DFT results

We ran r²SCAN+rVV10 on the reaction O-Ti(OMe)3* + H2O → O-Ti(OH)(OMe)2* + MeOH (co-reactant's ligand exchange; following O-H* + Ti(OMe)4 → O-Ti(OMe)3* + MeOH; the grafted Ti is bonded to one O and one OH of the surface) on OH-terminated anatase TiO₂(001) with 4.7 terminal OH groups per nm² (cell cross-section 1.28 nm² parallel to the surface) (remark: the saddle covers only a later part of the step) and found that its transition-state interatomic distance of the Ti–O bond broken in the reaction, larger of two values is 3.73 angstrom and its lower bound on the magnitude of the imaginary frequency at the transition state is 246 1/cm.